First-principles data

Ba6Ni7F26 (No. 71) was studied in r²SCAN+U, where its nearest neighbours (Ni–F) equals 1.95 Å and its nearest neighbours (Ba–F) equals 2.59 Å.